First-principles data

Task: estimate the r2SCAN meta-GGA result for RhFeSe4 (P21/c, monoclinic).
Answer: density ρ 7.14 g/cm3, cohesive energy 3.74 eV atom⁻¹ and Fermi-level density of states 0.25 per eV per atom

Q: What does r2SCAN+U give for V2AlO4 (I41md, tetragonal)?
A: The density ρ is 4.54 g/cm3 and the energy relative to the most stable decomposition products is -52 meV per atom.